DFT results

SrCaMgPSb [Cmc2₁, #36] by PBEsol -> electron band mass 0.30 m_0
FrTl2NbSe4 [I-42m] by r²SCAN+D3(BJ)-ATM (remark: doubtful) -> electron band mass 1.10 m_0
KAgCdS₂ [P2/c, #13] by r²SCAN+D4 -> electron band mass 0.47 m_0
HfSn₃S₆Se₂ [C2/m, #12] by AM05 -> electron band mass 0.44 m_0